[r2SCAN meta-GGA] BaSeO4 [I41/a]: net magnetization = 0.00 μB per atom